DFT results

r2SCAN meta-GGA run on MgAl2 in P-3m1, neutral Mg interstitial, supercell of 24 atoms finished: D(E) averaged from about 0.4 eV below to about 0.4 eV above E_F = 0.374 states/eV per atom
r2SCAN meta-GGA run on Zr2NbCN2 in Imm2, O-for-N substitution (site 1 of 2), doped with 10% oxygen finished: D(E) averaged from about 0.4 eV below to about 0.4 eV above E_F = 0.332 states/eV per atom
r2SCAN meta-GGA run on TiBr3, Te-for-Br substitution in a sheet, doped with 16.7% tellurium finished: D(E) averaged from about 0.4 eV below to about 0.4 eV above E_F = 0.137 states/eV per atom, spin polarization around the Fermi energy = 95.21 %, net spin magnetic moment per cell = 1 μB, highest spin moment of any atom = 0.523 μB
PBE+D3(BJ) run on Ge5S7Se3 in P3m1, Sb-for-Se substitution (site 2 of 3), sublattice concentration 1/12 finished: D(E) averaged from about 0.4 eV below to about 0.4 eV above E_F = 0.152 states/eV per atom
revPBE run on tetragonal WB finished: D(E) averaged from about 0.4 eV below to about 0.4 eV above E_F = 0.322 states/eV per atom
WC run on MnCo2 in P-3m1 finished: D(E) averaged from about 0.4 eV below to about 0.4 eV above E_F = 1.518 states/eV per atom
GGA-PBE run on TiMoSe4, two-dimensional structure finished: D(E) averaged from about 0.4 eV below to about 0.4 eV above E_F = 0.598 states/eV per atom
GGA-PBEsol run on W2MoSi6 in Fmmm, neutral Si monovacancy (next to 3 Mo, 5 Si and 2 W), supercell of 27 atoms finished: D(E) averaged from about 0.4 eV below to about 0.4 eV above E_F = 0.343 states/eV per atom
PBE+D3(BJ) run on NbWS4 in P-6m2, Sb substituting for W, 1 in 4 (remark: doubtful) finished: D(E) averaged from about 0.4 eV below to about 0.4 eV above E_F = 0.477 states/eV per atom
vdW-DF2 run on CdZn in Pm-3m finished: D(E) averaged from about 0.4 eV below to about 0.4 eV above E_F = 0.341 states/eV per atom
GGA-PBE run on NbPS in Immm finished: D(E) averaged from about 0.4 eV below to about 0.4 eV above E_F = 0.511 states/eV per atom
GGA-PBE run on ZrB12 in Fm-3m finished: D(E) averaged from about 0.4 eV below to about 0.4 eV above E_F = 0.100 states/eV per atom
optB88-vdW run on cubic Laves phase SrRh2, neutral C interstitial, supercell of 24 atoms finished: D(E) averaged from about 0.4 eV below to about 0.4 eV above E_F = 1.067 states/eV per atom
r2SCAN meta-GGA run on Hf2Mn in Fd-3m, neutral Hf monovacancy (14-fold site), supercell of 24 atoms finished: D(E) averaged from about 0.4 eV below to about 0.4 eV above E_F = 0.912 states/eV per atom, spin polarization around the Fermi energy = -33.43 %, net spin magnetic moment per cell = 9.673 μB, highest spin moment of any atom = 2.592 μB
AM05 run on body-centered cubic Nb finished: D(E) averaged from about 0.4 eV below to about 0.4 eV above E_F = 1.316 states/eV per atom
TPSS run on Sn2Si3C4Ge in Cm finished: D(E) averaged from about 0.4 eV below to about 0.4 eV above E_F = 0.116 states/eV per atom
LDA+SOC run on TaWTe4, two-dimensional structure finished: D(E) averaged from about 0.4 eV below to about 0.4 eV above E_F = 0.580 states/eV per atom
r2SCAN meta-GGA run on C15 HfZn2 in Fd-3m, neutral Hf vacancy, 24-atom cell finished: D(E) averaged from about 0.4 eV below to about 0.4 eV above E_F = 0.691 states/eV per atom
GGA-PBEsol run on Ni4AgCuSn2 in R-3m, neutral Cu vacancy, 32-atom cell finished: D(E) averaged from about 0.4 eV below to about 0.4 eV above E_F = 0.550 states/eV per atom
AM05 run on TiWAl6 in C2/m, neutral Al monovacancy (next to 8 Al, 3 Ti and 1 W), supercell of 24 atoms finished: D(E) averaged from about 0.4 eV below to about 0.4 eV above E_F = 0.405 states/eV per atom
RPBE run on NaPd3O4 in Pm-3n, Pb-for-Na substitution, sublattice concentration 1/4 finished: D(E) averaged from about 0.4 eV below to about 0.4 eV above E_F = 0.376 states/eV per atom
PBEsol+D3(BJ) run on GeSi3C3Sn in P3m1 finished: D(E) averaged from about 0.4 eV below to about 0.4 eV above E_F = 0.138 states/eV per atom
r2SCAN meta-GGA run on Hf2TiNbO8 in I-4m2 (remark: doubtful) finished: D(E) averaged from about 0.4 eV below to about 0.4 eV above E_F = 0.286 states/eV per atom, spin polarization around the Fermi energy = 97.50 %
r2SCAN+SOC run on ZrTiSi4 in Amm2, neutral Si monovacancy (site 2 of 4), supercell of 30 atoms finished: D(E) averaged from about 0.4 eV below to about 0.4 eV above E_F = 0.274 states/eV per atom
GGA-PBE run on Cd3SnS4 in Cmmm, As-for-S substitution (next to 4 Cd and 2 Sn), doped with 25% arsenic (remark: doubtful: the average over energy may be far from the value at the Fermi level itself, and can even change the other way) finished: D(E) averaged from about 0.4 eV below to about 0.4 eV above E_F = 0.171 states/eV per atom
GGA-PBEsol run on TaNbWP3 in Amm2 finished: D(E) averaged from about 0.4 eV below to about 0.4 eV above E_F = 0.329 states/eV per atom
TPSS run on alpha-Zr finished: D(E) averaged from about 0.4 eV below to about 0.4 eV above E_F = 1.104 states/eV per atom
rVV10 run on NbSiC2 in P63mc, Sc-for-Nb substitution, sublattice concentration 1/8 finished: D(E) averaged from about 0.4 eV below to about 0.4 eV above E_F = 0.365 states/eV per atom
MS2 run on CaSiGe in R3m finished: D(E) averaged from about 0.4 eV below to about 0.4 eV above E_F = 0.215 states/eV per atom
PBE+D3(BJ) run on HfTe2 in P-3m1, neutral Te interstitial, supercell of 27 atoms finished: D(E) averaged from about 0.4 eV below to about 0.4 eV above E_F = 0.360 states/eV per atom
GGA-PBEsol run on Zr3Ti2Si3 in P63/mcm, Hf-for-Ti substitution, sublattice concentration 1/8 finished: D(E) averaged from about 0.4 eV below to about 0.4 eV above E_F = 0.574 states/eV per atom
DFT-LDA run on Ag7Cu6Al in Pm, neutral Ag monovacancy (next to 8 Ag, 2 Al and 2 Cu), supercell of 28 atoms finished: D(E) averaged from about 0.4 eV below to about 0.4 eV above E_F = 0.298 states/eV per atom